Computed values

At the DFT-HSE06 level, BaSrRh2Co2As4 (C222) shows a density of states N(E) averaged over approximately E$_F$ ± 0.4 eV of 0.363 states/eV per atom and a max. Γ phonon freq. (computed cell) of 282.9 cm-1.

At the SCAN level, MgPb$_2$SnSeS$_3$ (Pm, #6) shows a formation energy of -0.76 eV per atom.